DFT results

Crystal	Case	Functional	Remark	Mean bond length in cation layer 1 (counted from the polarization's positive face) [Å]	Mean bond length in cation layer 2 (counted from the polarization's positive face) [Å]	Mean bond length in cation layer 3 (counted from the polarization's positive face) [Å]	Mean bond length in cation layer 4 (counted from the polarization's positive face) [Å]	Mean bond length in cation layer 5 (counted from the polarization's positive face) [Å]	Mean bond length in cation layer 6 (counted from the polarization's positive face) [Å]
a free-standing (011) film of 8 cation layers cut from polar orthorhombic (Pca21) HfO2	polar axis c, in-plane lattice relaxed, with areas as cut, with 1 × (OH⁻ added on the positive face and H⁺ added on the negative face) per 37 Å² cell	r2SCAN+rVV10	not checked against measurements	2.069	2.122	2.132	2.126	2.125	2.125